Computed values

formula & symmetry & system & method & result \\
\hline
GaAl2As3 & I-4m2 & - & r2SCAN+rVV10 & bulk modulus K 77 GPa \\
lanthanum copper oxide LaCuO3 & No. 15 & - & r2SCAN+U & formation energy per atom -2.2 eV per atom \\
MgB2C2 & Pnnm & - & r2SCAN & D_calc 2.53 g cm⁻³; formation energy with respect to competing phases -113 meV per atom; E_coh 6.09 eV per atom \\
InGaAsP & I212121 & donors: 5, acceptors: 5, bias: 0.3 & HSE06 with spin-orbit coupling, on the junction's k-mesh & calculated bandgap of the junction crystal including SOC 1.25 eV \\
Ge4Te5 & No. 164 & spin-orbit: if heavy & Eliashberg theory (on r2SCAN's linear response, with PBEsol's spin-orbit correction) & isotropic Eliashberg Tc (r2SCAN, SOC-corrected where applicable) 3.1 K; anisotropic Eliashberg Tc (r2SCAN, with any spin-orbit correction) 4.3 K; electron-phonon interaction constant λ 0.81; ωln 7.3 meV; γ (r2SCAN, with SOC correction if any) 14.80 mJ/(mol K²); London magnetic penetration depth of the defect-free crystal (r2SCAN plus any SOC correction) 97 nm \\
Y5Si2Sb2 & No. 64 & - & r2SCAN & bulk modulus K 63 GPa \\
GeSeS & No. 14 & - & vdW-DF-cx & formation energy per atom -0.3 eV per atom \\
WOCl2 & Immm & - & r2SCAN+U+rVV10 & magnetization M 0.0 μ_B/atom \\